Formula, Symmetry, System, Functional, Remark, Result
α-BBO (BaB2O4), -, "(10-110) face, O termination above BO, from the bulk band edges", HSE06, -, ionisation energy 7.23 eV
CaNiAl6, P4/mmm, "(100) surface, ending in 4 Al over CaNiAl2 and, on the other side, ending in CaNiAl2 over 4 Al", r2SCAN, -, averaged surface energy E_surf 1.21 J/m2; isotropic part of the mean tensile surface stress 1.1 N/m
BaBiSbO6, P-31c, O vacancy, r2SCAN with HSE06 band edges, further charges may be stable, ε(2+/+) − Ev 1.57 eV; Ec − ε(2+/+) 1.79 eV; ε(+/0) − Ev 1.86 eV; Ec − ε(+/0) 1.50 eV
lanthanum lutetium oxide LaLuO3, Pnma, Lu self-interstitial, HSE06, -, ε(0/-) − Ev 5.16 eV; Ec − ε(0/-) 1.21 eV